Simulation summary

Calculations on a 2D sheet of monoclinic MoTlOCl₄ (C2) (thickness 1 layer) with HSE12s yield an electron affinity (EA) of 5.36 eV.

With r2SCAN meta-GGA, we obtain for a neutral N vacancy (V_{N}) in a sheet of GaBNP (32-site supercell) (remark: doubtful) an electron affinity (EA) of 3.74 eV.

With HSEsol, we obtain for monoclinic Ca₂Ni₃O₈(110) (C2/m) (film thickness 15.0 Å) an electron affinity (EA) of 4.49 eV.

With DFT (PBEsol), we obtain for the (010) surface of CaAg2GeF8 (Cmmm) (11.4 Å film) an electron affinity (EA) of 4.49 eV.

With HSE06 hybrid DFT, we obtain for orthorhombic GaAl₄P₄As(100) (Imm2) (film thickness 7.8 Å) an electron affinity (EA) of 4.04 eV.

Calculations on trigonal Cs₂SrMnBr₆(10-10) (P-3m1) (film thickness 6.7 Å) with SOGGA yield an electron affinity (EA) of 2.72 eV.

With r2SCAN+D3(BJ)-ATM, we obtain for a Se substitutional on Br (Se_{Br}) in a sheet of ScBr₃ (with 16.7% selenium) an electron affinity (EA) of 6.03 eV.

With DFT (PBEsol), we obtain for trigonal ScBN₂(11-20) (P3m1) (film thickness 6.1 Å) an electron affinity (EA) of 1.55 eV.

Calculations on monoclinic In₂Al₃PAs₄(010) (Cm) (film thickness 8.2 Å) with HSE06 hybrid DFT yield an electron affinity (EA) of 3.87 eV.

Calculations on tetragonal Rb₂MgCl₂Br₂(001) (I4/mmm) (film thickness 8.4 Å) with PBEsol+D3(BJ) yield an electron affinity (EA) of 1.66 eV.

Calculations on the (11-20) surface of SnGe4S2Se3 (R3m) (7.8 Å film) with DFT-LDA (remark: doubtful: the cells may differ in a second way, such as a distortion that only some of them made, so their differences needn't come from the stated change) yield an electron affinity (EA) of 4.27 eV.

With DFT (PBEsol), we obtain for orthorhombic Ca₂BN₂F(001) (Pnma) (film thickness 9.9 Å) an electron affinity (EA) of 1.94 eV.